First-principles data

DFT-r2SCAN predicts that a 2D form of ZrSnS4 (in the unit cell of ZrSnSe4) has an electron affinity of 6.3 eV. MS2 gives a 2D form of Bi2SeS2 an electron affinity of 3.8 eV. DFT-PBE gives a 2D form of platinum(IV) selenide an electron affinity of 4.3 eV. HSE06@PBE gives a 2D form of HfZrO3Te (-1% uniaxial strain along the shortest lattice vector) (remark: doubtful) an electron affinity of 3.7 eV. DFT-PBEsol predicts that a 2D form of Sn2TiS6 has an electron affinity of 6.3 eV. rev-vdW-DF2 predicts that a 2D form of SnGeSeTe (+2% uniaxial strain along the shortest lattice vector) (remark: doubtful) has an electron affinity of 4.3 eV. DFT-PBEsol predicts that a 2D form of molybdenum(IV) sulfide (+0.5% in-plane biaxial strain) has an electron affinity of 4.3 eV. DFT-PBE gives a 2D form of SnMgO2 (remark: doubtful) an electron affinity of 1.3 eV. DFT (LDA) gives a sheet of BN an electron affinity of 1.5 eV. DFT-PBEsol gives a 2D form of In5GaSe6 (remark: doubtful) an electron affinity of 4.3 eV. SCAN gives a 2D form of ordered InTe0.5Se0.5 (+2% in-plane biaxial strain) an electron affinity of 3.9 eV. DFT-PBEsol predicts that a sheet of WMoTe4 (+1% biaxial strain in its plane) has an electron affinity of 3.8 eV.